Calculated properties

the reaction Ru(acac)2(CO)2* → Ru(acac)(CO)2* + acac* on Ru(10-15) precovered with 5.9 NH per nm², 1.69 nm² cell, acac: acetylacetonate by rev-vdW-DF2 (remark: the layer rearranges into a higher form than its reference, and a lower one may exist; the search may have missed a lower arrangement of the layer; DFT didn't follow the whole path) => length of the breaking Ru-O bond in the transition state 2.09 Å, magnitude of the imaginary frequency at the transition state in the rigid-slab approximation 115 1/cm, transition-state net Bader charge of the adsorbate -1.05 e, zero-point vibrational energy correction to the forward reaction barrier -0.09 eV